| Formula | Symmetry | System | Method | Remark | Result |
|---|---|---|---|---|---|
| Mo(110) whose terrace holds 3.6 Br atoms per nm² | - | etch step *MoBr2 + *Br → MoBr3(g) (the Mo is an adatom, and takes Br from the terrace), 1.12 nm² cell | rev-vdW-DF2//r²SCAN+rVV10 | not checked against measurements; a higher saddle may lie on the way; a lower path may exist; other bonds change too | E$_{act}$ 0.85 eV; backward barrier from the adsorbed product state 0.39 eV |
| tetragonal ZrO$_2$ (P42/nmc) whose cation sites are 12.5% Al and 6.25% Ge and whose O sites are 3.12% vacant for charge compensation | - | stress-free, one quasi-random Zr26Al4Ge2O62 cell | LDA | the same calculation in r2SCAN+rVV10 missed its lab check; the tetragonal cell is distorted, and is tetragonal only on average | mean static k value at fixed strain 27.1; smallest eigenvalue of the static ε$_r$ tensor at zero strain change 21.9; middle eigenvalue of the static dielectric tensor at fixed strain 26.1; highest principal component of the static clamped-strain permittivity 33.3 |
| wurtzite AlN with Ca on 16.7% of the cation sites and Si on 16.7% of the cation sites | - | (0001) film at -2% biaxial strain, one quasi-random Al32Ca8Si8N48 cell, single domain | r²SCAN+rVV10 | functionals disagree widely | clamped-ion piezoelectric constant e33 -0.54 C/m2; ion-relaxation contribution to e33 1.18 C/m2 |
| bare Cu(111) surface | - | reaction SiMe2(C2H4CF3)(NMe2) → SiMe2(C2H4CF3)* + NMe2* (SiMe2(C2H4CF3)(NMe2) = (dimethylamino)dimethyl(3,3,3-trifluoropropyl)silane), 0.88 nm² cell, gas at 10 Pa | transition-state theory on r²SCAN+rVV10 | this method missed its lab check on sticking probabilities; crowded by its periodic images; with estimated vibrations | log₁₀ of the Arrhenius prefactor for the surface reaction starting from the adsorbed state, in s⁻¹, at 250 °C 13.4; decadic logarithm of the rate coefficient in s⁻¹ for reaction out of the adsorbed state at 250 °C -3.3 |
| gas-phase reaction Ru(C2H5)Cp(CO)2 + Si(NH2)4 → Ru(NHSi(NH2)3)Cp(CO)2 + C2H6 | - | second reactant: a molecular model of an amino group; surface modeled: silicon nitride | ωB97M-V//ωB97X-D3(BJ) | not checked against measurements | enthalpy of reaction at 298 K 13.6 kJ mol⁻¹; molar Gibbs energy change on reaction at 100 °C and a pressure of 1 bar 18.5 kJ mol⁻¹; molar Gibbs energy change on reaction at 200 °C and a pressure of 1 bar 20.7 kJ mol⁻¹; molar Gibbs energy change on reaction at 300 °C and a pressure of 1 bar 23.0 kJ mol⁻¹; molar Gibbs energy change on reaction at 400 °C and a pressure of 1 bar 25.6 kJ mol⁻¹ |
| the gas-phase dissociative electron attachment e⁻ + CoBr(CO)3 → Co(CO)3⁻ + Br | - | - | r²SCAN-D4//ωB97X-D3(BJ) | not checked against measurements; the double hybrid and the other functionals disagree; a ground state's spin is unsure | thermodynamic energy threshold E$_{thr}$ at 0 K 0.76 eV |
| amorphous Ga$_2$O$_3$ | - | O atom (neighbours Ga at 1.87 Å (which has 4 O), Ga at 1.91 Å (4 O), Ga at 1.93 Å (5 O); 2.3 Å from the defect) at an O vacancy (charge +2; the missing O was bonded to 3 Ga; nearest metals Ga at 2.0 Å, Ga at 2.1 Å, Ga at 2.7 Å, Ga at 3.0 Å and Ga at 3.0 Å), 1 eV broadening, energy scale calibrated to ZnO's measured peak | r²SCAN with a full core hole | not checked against measurements; a learned potential made the glass | O K-edge XAS peak cross-section (1st of 2 peaks) 1.61 Mb; oxygen K-edge photoabsorption cross section at peak 2 of 2 1.00 Mb |
| oxidative attack of aqueous H$_2$O$_2$, accompanied by the F⁻ ion, on the Si–Ge bond of the SiGe model cluster Si(GeH$_3$)(OH)$_2$-GeH$_3$ | - | 3 further explicit waters, etchant at 1 mol/L, its parts already together, multistep oxidation | PBE0-D3(BJ)/SMD//B3LYP-D4 | this method missed its lab check; ωB97M-V's barriers for Ge and SiGe are far above those from measured etch rates | ΔG‡ at 25 °C (maximum rise in G from the reactants or any prior minimum) 47.8 kJ mol⁻¹; base-10 logarithm of the per-bond Eyring rate in s⁻¹ at 25 °C and a pre-associated etchant concentration of 1 mol L⁻¹ 4.4 |
| bare (010) surface of NiSi (space group Pnma, b < a and b < c) | - | surface Si atom (bonded to 4 Ni and Si, and to N of the adsorbate; 0.1 Å above the adsorbate-free surface's top heavy atom) beside adsorbed atomic N, coverage 0.89 per nm² | r²SCAN+rVV10 | the thin slab distorts; the surface is metastable, as it has a lower form | d$_{min}$(Si–Ni) 2.26 Å; longest Si–Ni bond 2.43 Å; silicon–silicon bond length 2.62 Å; substrate–adsorbate bond distance d(Si–N) 1.75 Å |
| low-density a-InGaZnO$_4$ (ρ = 5.24 g/cm³) | - | O atom (neighbours Zn at 1.81 Å (which has 3 O), Ga at 1.83 Å (4 O), In at 2.10 Å (4 O); 3.99 Å from the defect) at an O vacancy holding one H (charge +1; as H on metal; the missing O was bonded to 2 In and 1 Ga; nearest metals In at 2.0 Å, Ga at 2.0 Å, In at 2.1 Å, Ga at 3.0 Å and In at 3.5 Å) | LAK on r²SCAN geometries | such values missed their lab check; a learned potential made the glass | C_Q (e²qQ/h) of ¹⁷O 5.34 MHz; electric field gradient asymmetry parameter 0.13 |
| bare Ru(0001) surface | - | reaction C4H9S* → C4H9* + S* at a full inhibitor layer of butanethiol (bound by BuSH → C4H9S* + ½ H2; 5.7 per nm²), 1.57 nm² cell | transition-state theory on rev-vdW-DF2//r²SCAN+rVV10 | r2SCAN+rVV10 missed its lab check on layers' densities and losses; the loss may only thin the layer; the product can fall back, so it assumes a further step that takes 1 s; the products may lie far above their lowest places | log10 of the net turnover frequency in s⁻¹ at 150 °C, neglecting competing reactions -3.0; log10 of the net turnover frequency in s⁻¹ at 250 °C, neglecting competing reactions -2.4; log10 of the net turnover frequency in s⁻¹ at 350 °C, neglecting competing reactions -2.0; log10 of the net turnover frequency in s⁻¹ at 450 °C, neglecting competing reactions -1.8 |
| B-substituted Al$_{0.75}$Sc$_{0.25}$N in the layered hexagonal phase, kept flat, with B at 8.33% cation-site occupancy | - | clamped to the wurtzite phase's (0001) plane at +2% biaxial strain, one quasi-random Al32Sc12B4N48 cell | HSE06 on r²SCAN+rVV10 geometries | this method missed its lab check | computed band gap (counting any defect levels) 2.85 eV |
| *SiCl$_2$F$_2$ → *SiClF$_2$ + *Cl on C54-TiSi$_2$(111) (Si-terminated) | - | - | rev-vdW-DF2 | - | Si-Cl bond length in the transition state (breaking bond) 2.26 Å; magnitude of the TS imaginary frequency with the slab atoms held fixed 47 cm-1; net atomic Bader charges summed over the adsorbate in the transition state -0.41 e; zero-point energy contribution to the forward activation barrier -0.03 eV |
| gas-phase reaction Cr(Me-amd)3 → Cr(Me-amd)2 + Me-amd | - | Me-amd: N,N'-dimethylacetamidinato | PBE0-D3(BJ) | - | Cr-L bond length in the reactant (L = leaving ligand, bound through N) 2.039 Å; total Wiberg-Mayer bond order to the leaving ligand 0.83; total Bader charge of the departing ligand in the reactant complex -0.60 e; vertical bond dissociation energy, electronic energy only 414 kJ mol⁻¹ |
| Li$_2$ZnGe | #194 | r2SCAN structure | r²SCAN with spin–orbit coupling + Boltzmann transport with a constant mean free path | the same calculation in r2SCAN missed its lab check; so anisotropic that a polycrystal's value can lie far from the mean | ordinary Hall coefficient for B ∥ a and ω$_{cτ}$ ≪ 1 at 295 K (R$_H$ < 0 for electrons) -26.0 ×10⁻¹⁰ m³/C; 295 K low-field ordinary Hall coefficient (B along c, electrons negative, holes positive) 30.8 ×10⁻¹⁰ m³/C; directional mean of the ordinary Hall coefficient for ω$_{cτ}$ ≪ 1 at 295 K (R$_H$ < 0 for electrons) -7.06 ×10⁻¹⁰ m³/C |
| Cr + Re system (two neutral atoms in free space) | - | lowest electronic state found, the interaction energy over the bare nuclei's repulsion | scalar-relativistic r²SCAN | not checked against measurements | Coulomb screening function at an internuclear distance of 0.7 Å 0.0182; Coulomb screening function at an internuclear distance of 0.8 Å 0.0116; Coulomb screening function at an internuclear distance of 0.9 Å 0.00745 |